Simulation summary

Formula, Space group, Case, Functional, Result
tetragonal Cu₈Co, I4/mmm, -, r²SCAN, density of electronic states g(E) within roughly 0.2 eV on either side of the Fermi level 0.336 states/eV per atom; spin polarisation in the vicinity of the Fermi level -9.48 %; largest on-site spin moment 1.861 μ_B
orthorhombic W₃Rh₅, Amm2, at 3 GPa, optB88-vdW, density of electronic states g(E) within roughly 0.2 eV on either side of the Fermi level 0.790 states/eV per atom